Computed values

* NiPdGeSi (Pmn2$_1$), (100)-oriented surface, film thickness 5.0 Å: r²SCAN WF 4.5 eV
* Al$_7$Ag$_2$ (P$\bar{3}$1m), (11$\bar{2}$0)-oriented surface, film thickness 10.2 Å: r²SCAN WF 4.2 eV